First-principles data

With PBE, we obtain for the (112̄0) surface plane of hexagonal iron palladium in P6̄m2 (slab thickness = 5.4 Å) a mean nearest-neighbour distance of 2.503 angstrom, a vertical distance between the film's topmost and bottommost nuclei of 4.167 angstrom and a minimum nearest-neighbour distance of 2.411 angstrom.